{"formula": "(-111)-oriented monoclinic HfO2 with a hydroxylated surface holding 2.3 terminal OH, 2.3 bridged OH and 2.3 H2O per square nanometre", "case": "surface Hf atom (bonded to 8 O; 2.1 Å below the adsorbate-free surface's top heavy atom) beside reacted F2 (split into 2 × F (on Hf)), at a coverage of 0.76/nm²", "xc": "r2SCAN ΔSCF on r2SCAN+rVV10 geometries", "remark": "its lab check passed, but had no case like this; its calibration, in a metal, may not carry over; other products may be lower; less sure for a transition metal in a compound", "Hf 4f7/2 BE (vs. E_vac of the adsorbate-free surface, one-point calibration to experiment) [eV]": 21.03}